First-principles data

## MoPd7 (space group P-6m2, hexagonal)
EAM (force field) results
C44: 29.24 GPa
Poisson's ratio (Hill): 0.390
longitudinal sound velocity vl (polycrystalline): 4.435 km/s
polycrystalline transverse sound velocity: 1.883 km/s
Debye characteristic temperature from elastic data: 255.8 K